Computed values

We ran DFT (r2SCAN) on the point defect Hf_{Nb} in body-centered cubic Nb (1 in 32) (remark: doubtful) and found that its D(E) averaged from about 0.4 eV below to about 0.4 eV above EF is 1.345 states/eV per atom.
When a sheet of Hf3TeSe2S3 is calculated with HSEsol, the E_vac − E_VBM is 6.07 eV.